Calculated properties

Within HSE06 (partly with r2SCAN force constants) + T-matrix and Boltzmann transport, a ruthenium atom occupying a silicon lattice site (RuSi) in 4H-SiC (4H polytype, hexagonal (h) Si site, neutral, 1e20 defects/cm³, averaged over directions) (remark: the same calculation in r2SCAN missed its lab check; from a small supercell, whose images affect the defect strongly) is found to have a suppression of the phonon thermal conductivity at 300 K of 61 % and a 1/κ_defective − 1/κ_pristine at 300 K of 3.3 m K/kW.